Computed values

compound; symmetry; case; theory; remark; result
Mg2Cd2Hg2Te5S; C2; -; GGA-PBEsol; -; "density 5.809 g/cm³; mean distance to the nearest neighbour 2.676 Å; lattice constant a 6.387 Å; lattice constant b 18.84 Å; lattice constant c 6.387 Å; β of the conventional cell 90.20 °"
Sc4TiO4; I4/m; -; r2SCAN meta-GGA; -; formation energy -2.74 eV per atom
HfTaSi2C4; P3m1; -; rMS-RPBEl; -; calculated band gap 0.00 eV
dimanganese phosphide; I4/mcm; +3.6% [001]/[110] shear strain; HSE06 hybrid DFT; -; "density of states within about 0.2 eV of the Fermi level 0.559 states/eV per atom; energy relative to the unstrained cell 1.328 meV/atom; shear stress 4.341 GPa"
Na2GeBr4; Cmmm; constrained to the Na2SnBr4 lattice; r2SCAN meta-GGA; -; "lowest optical phonon at the zone centre (negative if imaginary) -83.61 cm⁻¹; mean electronic relative permittivity 3.433; long-wavelength refractive index (mean over directions) 1.853"
TiAuSi2; P4/mmm; constrained to the TiAuAl2 lattice; DFT-LDA; -; "density of states within about 0.2 eV of the Fermi level 0.582 states/eV per atom; mean Fermi velocity 4.321 10⁵ m/s"
Sr2Cu; I4/mcm; constrained to the Sr2Au lattice; SCAN; -; density of states within about 0.2 eV of the Fermi level 0.790 states/eV per atom
SnPb5S6; P-31m; -; DFT-LDA; without LO-TO splitting; highest zone-center phonon 236 cm⁻¹